Simulation summary

- Si2ON2 (Cmc21), interstitial As, in the growth that favours it most, with chemical potentials relative to the elements of 0 eV for As: r2SCAN with HSE06 band edges (remark: a lower state may be missing; an unsure finite-size correction; not checked against measurements) E_form at the VBM (q = +3) 0.01 eV, E_form at the VBM (q = +2) 0.42 eV, E_form at the VBM (q = -3) 19.29 eV